Crystal & Space group & System & Method & Zero phonon line (hole capture at charge +1) [eV] & Relaxation energy (hole capture at charge +1) [eV] & Mean phonon energy (hole capture at charge +1) [meV] & Lower bound on the Huang Rhys factor (hole capture at charge +1) & Classical barrier to nonradiative capture (hole capture at charge +1) [eV] & Emission peak if radiative (hole capture at charge +1) [eV] \\
\hline
monoclinic Cu2Al2TeSe3 & C2 & Te vacancy defect & r2SCAN with HSE06 band edges & 1.10 & 0.05 & 24 & 2.3 & 5.02 & 1.04 \\